Compound; Symmetry; System; Functional; Remark; Result
a-InGaZnO4 with 6.9 surface OH sites per nm²; -; band of the rock of SiH2 bonded to N and O (one mode per cell) at the reacting site before the step O-SiH2(NEt2)* + H2O → O-SiH2(OH)* + HNEt2 (earlier: SiH2(NEt2)2 binds at O-H and loses NEt2 as HNEt2), computational cell 1.2 nm² in area; rev-vdW-DF2; "such values missed their lab check in r2SCAN+rVV10; one small patch, and a learned potential made the glass"; ω_harm 681 cm⁻¹
F on N's site near the interface of Al2O3 on GaN(0001); -; 0.4 Å into the GaN from interface 1, the Ga face, (0001), of GaN against Al2O3; r2SCAN; "one site in one model; one charge is only metastable; includes a wider rearrangement of the stack; the same calculation in HSE06 missed its lab check"; "0/-1 CTL relative to the GaN VBM 2.98 eV; 0/-2 CTL relative to the GaN VBM 2.70 eV; -1/-2 CTL relative to the GaN VBM 2.43 eV"
non-crystalline Ga-Zn oxide of metal composition Ga:Zn = 1:2; -; Zn atom (bonded to 4 O at 1.91 to 2.26 Å), defect-free, melt-quenched sample 5; LAK on r2SCAN geometries; "such values missed their lab check; a learned potential made the glass"; ⁶⁷Zn quadrupolar coupling constant C_Q 33.7 MHz
Si–O bond cleavage in the low-k organosilicate cluster model Si(OSiH3)2(CH3)–OSiH3 by HF2⁻ with NH4⁺ in aqueous solution; -; microsolvated by 3 additional H2O, c(preassociated etchant) = 1 mol/L, associative path; ωB97M-V/SMD//B3LYP-D4; this method missed its lab check; "electronic part (gas phase) of the Gibbs activation barrier at 25 °C -13.3 kJ/mol; continuum solvation contribution to the Gibbs energy of activation at 25 °C 5.7 kJ/mol; ZPE contribution to ΔG‡ at 25 °C 10.7 kJ/mol; finite-temperature enthalpy correction to the Gibbs free energy barrier (without ZPVE) at 25 °C -2.4 kJ/mol; entropic contribution (−TΔS‡) to the Gibbs free energy of activation at 25 °C 62.2 kJ/mol"
4H-carborundum; -; Ir_Si, 4H polytype, charge 0, spin 1/2, on the hexagonal site of Si, about Cs symmetry, nucleus: Ir with 4 C at 1.99 to 2.05 Å, part of the defect and with the most spin; HSE06; "transition-metal guests' couplings missed their lab check; much of the isotropic part may be the PAW potential's error; the PAW potential made test molecules' isotropic parts too large; the orbital term is left out, and may be large; the isotropic part lacks core polarization; in a test radical the isotropic part was over 25% off the all-electron value"; ¹⁹³Ir isotropic hyperfine coupling constant A_iso -34.3 MHz
otherwise H-covered Ge(110); -; "reaction Si2H5* + H* → SiH2* + SiH4(g) (elimination from an adsorbed fragment; the group's SiH3 leaves with the other site's H) at two bonded surface atoms (Ge-Si2H5 and Ge-H), 1.36 nm² cell"; r2SCAN+rVV10; not checked against measurements; E_rxn to the isolated products, best site sampled 1.59 eV
zinc-blende InP; F-43m; interstitial P, charge +3, Td symmetry, local vibrational mode: the 2nd highest of 2 found about its light atoms, mostly of atoms other than the defect's P, in a phonon gap; r2SCAN; "further local modes may be missing; may depend on the cell's size and k-points"; "weight in the mode's kinetic energy distribution (KED) of a single P at 2.38 Å from the defect P, highest of 3 such atoms 0.26; fraction of the mode's kinetic energy on one P atom 2.38 Å from the defect P (2nd largest among 3 such atoms) 0.24; fraction of the mode's kinetic energy on one P atom 2.38 Å from the defect P (3rd largest among 3 such atoms) 0.24; E_kin(atom)/E_kin(mode) for one P at 2.37 Å from the defect P 0.21"
the aqueous cleavage of the Si-O bond of SiH3-OH by OH⁻; -; 3 further explicit waters, etchant at 1 mol/L, associative path; r2SCAN-D4/SMD//B3LYP-D4; this method missed its lab check; "Gibbs free energy of the reactant complex relative to the separated reactants at 25 °C -17.0 kJ/mol; ΔG_TS1 relative to the sum of the isolated reactants (Si–O bond making, T = 25 °C) 36.0 kJ/mol; ΔG(separated reactants → intermediate adduct) at 25 °C 12.4 kJ/mol; Gibbs free energy change ΔG on going from the separated reactants to the second TS (Si–O scission) at 25 °C 34.4 kJ/mol; G_rel of the product complex (25 °C, reference: infinitely separated reactants) -19.7 kJ/mol"
zinc blende ZnO with S on 4.17% of the anion sites; -; relaxed lattice, Zn48O46S2 simulation cell; HSE06 on r2SCAN+rVV10 geometries; this method missed its lab check; computed E_gap (counting any defect levels) 2.36 eV
Si(100)-(2×1), with one H on each dimer atom; -; band of the antisymmetric C-H stretch of CH2 bonded to C and N (3 modes per cell) at the reacting site after the step Si-H* + Hf(NEt2)4 → Si-Hf(NEt2)3* + HNEt2, 1.2 nm² cell; rev-vdW-DF2; "not checked against measurements; the product may have lower forms"; per-cell infrared absorption intensity for light polarized normal to the surface 24 km/mol
EtSH adsorbed on hydroxylated α-Al2O3(1-102), with 4.1 terminal OH and 4.1 bridging OH per nm²; -; undissociated, 0.82 molecules/nm²; r2SCAN+rVV10; at best metastable, as a reacted form is lower in r2SCAN+rVV10; "deformation energy of the substrate 0.57 eV; molecular deformation energy on adsorption 0.21 eV; adsorbate-surface interaction energy relative to the deformed fragments -1.97 eV; nonlocal correlation contribution to the adsorption energy (dispersion) -0.34 eV"
oxygen vacancy (V_O) in the vicinity of the HfO2/Ge(001) interface; -; HfO2 on the top face of Ge(001), site bonded to 3 Hf in the amorphous HfO2, 5.7 Å from interface 1; HSE06; "one site in one model; shallow levels aren't counted; a lower structure may be missing"; charge state stable for all Fermi levels in the Ge band gap 2 e
fivefold-coordinated site on ScF3(100); -; reaction Sc* + 3 F* + 2 THF(g) → Sc vacancy + ScF3(THF)2(g) at a top Sc atom (originally bonded to 5 F), periodic surface cell, 1.62 nm² in area; RPBE//r2SCAN+rVV10; "not checked against measurements; includes a rearrangement of the surface; the vacancy's form may be peculiar to r2SCAN+rVV10"; overall ΔE per removed atom 3.16 eV
0.25 ML O(hcp)/Ru(0001)-(2×2); -; Mo atom (bonded to 4 N, and to O and Ru of the surface) of intact adsorbed Mo(NtBu)2(NMe2)2, adsorption density 0.57 nm⁻²; RPBE ΔSCF on r2SCAN+rVV10 geometries; "not checked against measurements; less sure for a transition metal in a compound"; core-level Mo 3d5/2 binding-energy shift (relative to Mo bonded to 4 N in gaseous Mo(NtBu)2(NMe2)2, after adding the adsorbate-free surface's work function) -0.62 eV
wurtzite GaN; P63mc; Mn on Ga's site next to interstitial Li, charge +1, spin 2, about C1 symmetry, nucleus: Ga with 4 N at 1.89 to 2.01 Å and 1 Li at 2.33 Å, 3.4 Å from the atom with the most spin; HSE06; the isotropic part lacks core polarization; "⁶⁹Ga isotropic hyperfine coupling 17.4 MHz; b(⁶⁹Ga) (axial hf term, A∥ = a + 2b) 0.97 MHz"
sphalerite-type cadmium(II) telluride; -; Pd_Cd, total spin moment of 3 μB in the +1 charge state and 2 μB in the 0 charge state; HISS; -; "configuration coordinate displacement ΔQ for the +1/0 transition 4.90 amu^½ Å; max. atomic displacement, +1/0 0.19 Å"